Calculated properties

1. dried amorphous SiO2, with strained, exposed Si and 1.4 free OH per nm², reaction O-H* + InMe3 → O-InMe2* + CH4 (first ligand exchange), 1.45 nm² cell: transition-state theory on HSE06-D3(BJ)//r²SCAN+rVV10 (remark: r2SCAN+rVV10 missed its lab check on barriers; one patch of a glass that a learned potential made) log10 of the rate of crossing the barrier in s⁻¹ (from the gas at 1 Torr, per free site, 300 °C) 3.9, log10 of the rate of crossing the barrier in s⁻¹ (from the gas at 1 Torr, per free site, 400 °C) 3.4
2. clean silicon (001) surface with a 2×1 reconstruction, reaction B2H6(g) → BH3* + BH3* (dissociative adsorption; the two halves go to opposite ends of two neighbouring dimers) at whichever two nearby dimer atoms give the lowest path (bare Si and bare Si), 2.36 nm² cell: transition-state theory on rev-vdW-DF2//r²SCAN+rVV10 (remark: r2SCAN+rVV10 missed its lab check on barriers) log10 of the rate of crossing the barrier in s⁻¹ (from the gas at 1 Torr, per free site, 400 °C) 4.2, log10 of the rate of crossing the barrier in s⁻¹ (from the gas at 1 Torr, per free site, 600 °C) 3.8, log10 of the rate of crossing the barrier in s⁻¹ (from the gas at 1 Torr, per free site, 800 °C) 3.6, log10 of the rate of crossing the barrier in s⁻¹ (from the gas at 1 Torr, per free site, 1000 °C) 3.5